L12 LaSn3 [Pm-3m], (111) surface, 5.6 Å film by GGA-PBE → mean distance to the nearest neighbour 3.264 Å, distance between the film's outermost nuclei 2.721 Å, shortest distance between two atoms 3.217 Å
KFe2As2 [I4/mmm], (101) surface, 3.6 Å film by CHGNet 0.3.0 (machine-learned potential) → surface energy 0.66 J/m2
Nb<sub>2</sub>Cr<sub>2</sub>CN [No. 99] by GGA-PBEsol → bulk modulus 298 GPa
Si<sub>4</sub>Sn<sub>3</sub>Ge [No. 215], neutral tin interstitial (Sn<sub>i</sub>), 32-site supercell, all Δμ = 0 relative to the elemental phases by PET-OMat-S (machine-learned potential) → defect formation energy 2.49 eV